Simulation summary

compound  case  theory  remark  result
reaction NiCp(NO)* → Ni(cyclo[CCHCHCHCH])(NO)* + H* on Ni/Si-terminated NiSi(010) (axes b < a < c)  -  optB88-vdW//rev-vdW-DF2  this method puts whole depositions too far uphill; an adsorbate's ring lies on the surface, and has nearly left its metal  reaction energy (each species adsorbed separately) -0.07 eV
reaction Al(C2H5)* + H* → Al* + C2H6* on Al/Cu-terminated θ-CuAl2(101)  -  RPBE//rev-vdW-DF2  this method puts whole depositions too far uphill  reaction energy (each species adsorbed separately) -0.19 eV
CH2CHCH2(a) → CH2CHCH(a) + H(a) on the Rh(100) facet  -  rev-vdW-DF2  not checked against measurements  reaction energy (each species adsorbed separately) -0.13 eV
amorphous SiO2 with 2.1 OSiMe3 and 2.1 OH per nm²  etch step (*O)3Si(OH) + HF(g) + H2O(g) → (*O)2SiF(OH) + *OH + H2O(g) (HF breaking the Si-O back bond, with H2O as the proton's relay), at the Si that starts bonded to O at 1.60, O at 1.61, O at 1.62 and O at 1.65 Å, whose 1.61 Å bond breaks, 1.45 nm² cell  HSE06-D3(BJ)//r2SCAN+rVV10  not checked against measurements; one patch of a glass that a learned potential made; one site of one small amorphous model; the product is barely a minimum  reaction energy (from the separated reactants to the adsorbed products, before desorption) 0.46 eV
the reaction CHCHCO* → C2H2* + CO* on Ir(100)  -  r2SCAN+rVV10//rev-vdW-DF2  not checked against measurements  reaction energy (each species adsorbed separately) -1.59 eV
the reaction SiH2N(CH3)2* → SiHN(CH3)2* + H* on Mo/Si-terminated tetragonal MoSi2(110)  -  RPBE//rev-vdW-DF2  not checked against measurements  reaction energy (each species adsorbed separately) 0.02 eV
Ga2O3 in non-crystalline form  reaction Ga-O + HBr → Ga-Br + H-O of one molecule with one Ga-O bond, at one 2.01 Å bond picked as typical, with the attacked Ga bonded to 6 O, and the leaving O to 3 Ga at angles of 112° and 136° to the bond  PBE0-D3(BJ) on r2SCAN+rVV10 geometries  the same calculation in r2SCAN+rVV10 missed its lab check on reaction energies; a learned potential made the glass; other bonds change too; the search is unsure in glasses with a metal; the molecule falls apart with no barrier; includes a lasting rearrangement of the glass  reaction energy (from the free gas and the empty glass, negative if favourable) 1.79 eV
MgF2(110)  ligand transfer F* + SiCl4 → Cl* + SiFCl3, which hands Cl to a top Mg atom (originally bonded to 5 F), 1.58 nm² cell  ωB97M-V//r2SCAN+rVV10  not checked against measurements; the ligand ends on another atom  reaction energy (from the most strongly bound state found to the separated products) 0.91 eV
otherwise H-terminated Si(001)-(2×1)  reaction CH3* + H* → CH4(g) (recombinative desorption) at facing atoms of two dimer rows (Si-CH3 and Si-H), 2.36 nm² cell  RPBE//r2SCAN+rVV10  not checked against measurements  reaction energy (to the separated products) 1.75 eV; reaction energy (to the adsorbed products, before desorption) 1.83 eV; desorption energy of the gaseous product -0.08 eV
amorphous TiO2  reaction Ti-O + CH3OH → Ti-OCH3 + H-O of one molecule with one Ti-O bond, at one 1.97 Å bond picked as typical, with the attacked Ti bonded to 6 O, and the leaving O to 3 Ti at angles of 102° and 145° to the bond  r2SCAN+rVV10  this method missed its lab check on reaction energies; a learned potential made the glass; other bonds change too; the search is unsure in glasses with a metal; the attacked bond doesn't fully break  reaction energy (from the free gas and the empty glass, negative if favourable) 2.71 eV
(001)-(2×1) surface of Ge, clean away from the reaction site  reaction SbH2* → SbH* + H* (decomposition of an adsorbed fragment; the group's H moves to a surface Ge atom that is bonded to its site, and its Sb atom bonds to a surface Ge atom that is bonded to its site) at neighbouring atoms of two dimers in one row (Ge-SbH2 and Ge-H), 2.56 nm² cell  rev-vdW-DF2//r2SCAN+rVV10  not checked against measurements; a state with two lone dangling bonds may have a lower, spin-polarized form  reaction energy -0.28 eV
elementary step Al(C2H5)2Cl* + * → Al(C2H5)2* + Cl* on NiAl(100) with Al termination  -  r2SCAN+rVV10//rev-vdW-DF2  this method puts whole depositions too far uphill  reaction energy (each species adsorbed separately) -0.29 eV
amorphous Al2O3 at zero adsorbate coverage  ligand transfer O* + TiF4 → O-TiF3* + F*, which hands F to a top Al atom (originally bonded to 3 O), 1.11 nm² cell  RPBE//r2SCAN+rVV10  not checked against measurements; includes a rearrangement of the surface; one patch of a glass that a learned potential made  reaction energy (from the separated reactants to the product) -1.39 eV
the reaction N2H4* → NH2NH* + H* on Ru(0001) precovered with 1.9 (MeCp) per nm²  1.59 nm² cell  rev-vdW-DF2  not checked against measurements  reaction energy (each species adsorbed separately) -0.99 eV
cleavage of AlBrI* into AlI* + Br* on a D0₂₃ ZrAl3(110) slab terminated by Al  -  optB88-vdW//rev-vdW-DF2  this method puts whole depositions too far uphill  reaction energy (each species adsorbed separately) 0.10 eV
reaction acac* → CH3CCHC(CH3)O* + O* on Al/Cu-terminated η2-CuAl(001) (axes b < c < a)  acac: acetylacetonate  optB88-vdW//rev-vdW-DF2  not checked against measurements  reaction energy (each species adsorbed separately) -0.67 eV